With PET-MAD-S 1.6+D3(BJ) (machine-learned potential), we obtain for ordered InTe₀.₂₅Se₀.₅S₀.₂₅ (space group P3m1, No. 156) (remark: without LO-TO splitting) a highest optical phonon frequency at Γ of 263 cm⁻¹. With MACE-MPA-0+D3(BJ) (machine-learned potential), we obtain for LaMg₂O₆Ta (space group R3̄, No. 148) (remark: without LO-TO splitting) a highest optical phonon frequency at Γ of 754 cm⁻¹. With PBE, we obtain for O₄TiV (space group I4̄m2, No. 119) (+3.6% strain applied along the [001] axis) an a-axis lattice constant of 3.727 Å, a cell length c of 9.911 Å, a density ρ of 3.928 g cm⁻³, a mean nearest-neighbour distance of 1.921 Å, a smallest first-neighbour distance of oxygen of 1.912 Å and a d_max from O to its first coordination shell of 2.047 Å. Calculations on NaCl-type lanthanum monosulfide with SevenNet-l3i5 (machine-learned potential) yield an arithmetic mean of the Voigt and Reuss shear moduli of 29.59 GPa, a VRH Young's modulus of 79.39 GPa, an elastic stiffness c11 of 183.7 GPa, an elastic stiffness c12 of 33.28 GPa, an elastic stiffness c44 of 13.97 GPa and a Poisson's ratio (Voigt–Reuss–Hill average) of 0.341. With PBE, we obtain for HfNbO₆Sn (space group Imm2, No. 44) a formation energy from the elements of -2.38 eV atom⁻¹. Calculations on BeLa₂Sb₂Te (space group P6̄m2, No. 187) with PBE yield a hole effective mass (harmonic mean over directions) of 0.454 m_0. With PBEsol, we obtain for AgInNi (space group P3m1, No. 156) a cell volume per atom of 15.9 Å3/atom. As measured, unstrained AlP (F-43m) has a zone-centre TO phonon of 54.3 meV. With PBE+D3(BJ), we obtain for AlP (space group F-43m) (on the lattice of AlAs) (remark: without LO-TO splitting) a highest optical phonon frequency at Γ of 387 cm⁻¹.